Simulation summary

Task: estimate the PBE result for Ga3AlAs3N (Pm) (remark: doubtful: it includes the strain energy of another functional's geometry).
Answer: ΔH_mix relative to Ga₃AlN₄ (Pm) and Ga₃AlAs₄ (Pm) 186.1 meV per atom